Simulation summary

Crystal & Symmetry & Functional & Result \\
\hline
gadolinite-(Y) (Y2Be2FeSi2O10) & - & r2SCAN+U shifted to the HSE06 gap & principal refractive index at 589 nm (4° from a) 1.81; n_b(589 nm) 1.84; refractive index at 589 nm nearly normal to the ab plane 1.85 \\
CeMn(AsO4)2 & I-4m2, #119 & r2SCAN+U & E_form -2.17 eV/atom \\